Computed values

r2SCAN gives silver interstitial in amorphous In2O3 (charge: +2, configurational average over supercells) (remark: a learned potential made the glass; charge or spin leaves the guest in some cells) a Bader net charge qB of Ag at the top of the migration barrier of 0.57 e, a transition-state total magnetic moment for migration of 1 μB, a distance between Ag and the closest neighboring atom in the activated state of migration of 2.12 Å and a strain energy of the amorphous host at the migration saddle point of 3.50 eV.